Calculations on amorphous As17Te64Se19 with r²SCAN+rVV10 (remark: a learned potential made the glass) yield a density of 5.38 g/cm³. Calculations on amorphous Ga0.53In0.25Al0.12Zn0.1O1.45 with r²SCAN+rVV10 (remark: a learned potential made the glass) yield a density of 5.413 g/cm³, a Young's modulus of 113.070 GPa, a mean coordination of the cations of 4.725, a mean bond length of 1.961 Å and a formation energy of -2.056 eV/atom.